Calculated properties

amorphous InGaZnO4 of low density (5.24 g/cm³), O atom (bonded to 2 Ga and 1 Zn; 3.81 Å from the defect) at interstitial H (charge +1; as a hydroxyl; nearest metals Ga at 2.4 Å, Ga at 2.5 Å, Zn at 2.9 Å, Zn at 3.1 Å and Ga at 3.2 Å) by LAK on r2SCAN geometries (remark: such values missed their lab check; a learned potential made the glass) → C_Q(¹⁷O) 5.02 MHz